Computed values

gaseous Ru(allyl)2, name: bis(allyl)ruthenium by r²SCAN-D4//ωB97X-D3(BJ) (remark: not checked against measurements) => vertical electron detachment energy of the anion 1.21 eV
gaseous Re(O)H, name: hydridooxorhenium by B2GP-PLYP-D3(BJ)//ωB97X-D3(BJ) (remark: not checked against measurements) => vertical electron detachment energy of the anion 1.60 eV
gaseous IrClBr3, name: tribromochloroiridium by B2GP-PLYP-D3(BJ)//ωB97X-D3(BJ) (remark: not checked against measurements) => vertical electron detachment energy of the anion 4.44 eV
gaseous SiF3(NHtBu), name: (tert-butylamino)trifluorosilane by PBE0-D3(BJ)//ωB97X-D3(BJ) (remark: not checked against measurements; the ion is at best metastable) => vertical electron detachment energy of the anion 1.86 eV
gaseous BMe2(OAc), name: (acetato)dimethylborane by B2GP-PLYP-D3(BJ)//ωB97X-D3(BJ) (remark: not checked against measurements; the ion is at best metastable) => vertical electron detachment energy of the anion 0.95 eV
gaseous c-C5F8, name: octafluorocyclopentene by B2GP-PLYP-D3(BJ)//ωB97X-D3(BJ) (remark: not checked against measurements) => vertical electron detachment energy of the anion 2.21 eV
gaseous MoCl3(PMe3), name: trichloro(trimethylphosphine)molybdenum by r²SCAN-D4//ωB97X-D3(BJ) (remark: not checked against measurements) => vertical electron detachment energy of the anion 2.79 eV
gaseous CrBr2, name: chromium dibromide by PBE0-D3(BJ)//ωB97X-D3(BJ) (remark: not checked against measurements; an electronic state is unsure) => vertical electron detachment energy of the anion 2.93 eV